Computed values

Compound; System; Theory; Remark; Principal ¹⁹F hyperfine value (smallest in size) [MHz]; Principal ¹⁹F hyperfine value (middle in size) [MHz]; Principal ¹⁹F hyperfine value (largest in size) [MHz]; Core-polarization part of the isotropic ¹⁹F hyperfine coupling [MHz]
monoclinic ZrO₂; nearest-neighbor Ga_Zr–Fᵢ pair, charge -1, spin 1/2, about C1 symmetry, nucleus: F with 3 Zr at 2.15 to 2.68 Å and 3 O at 2.38 to 2.45 Å, part of the defect, 2.38 Å from the atom with the most spin; HSE06 hybrid DFT; "this charge is never the stable one; in a test radical the isotropic part was over 25% off the all-electron value"; -1.59; -6.99; -13.2; -1.13